Calculated properties

| formula | theory | remark | result |
|---|---|---|---|
| sodium pentasulfide (011) (Pnma)/barium peroxide (001) (I4/mmm) heterojunction | r2SCAN+rVV10 with HSE06 band edges | - | VBO (Na₂S₅ relative to BaO₂) 0.31 eV; CBO (Na₂S₅ relative to BaO₂) -0.77 eV |
| YNi₂ (111) (Fd3̄m)/molybdenum disulfide (0001) (P6₃/mmc) Schottky contact | r2SCAN+rVV10 with HSE06 band edges | this method failed a lab check: a barrier's change between two metals on one substrate | Ec − EF at the interface 0.57 eV; EF − Ev at the interface 0.88 eV |
| Bi₂GeTe₄ (0001) (R3̄m) on top of molybdenum diselenide (0001) (P6₃/mmc) | r2SCAN+rVV10 | - | work of separation (WoS) 0.27 J m-2; smallest cross-interface atomic separation 3.68 angstrom; interface dipole potential step ΔV -0.03 eV |
| iron (110) (Im3̄m) on top of yttrium dihydride (111) (Fm3̄m) | r2SCAN+rVV10 | - | work of separation (WoS) 2.31 J m-2; smallest cross-interface atomic separation 1.83 angstrom; ΔΦ (Fe relative to YH₂) 2.04 eV |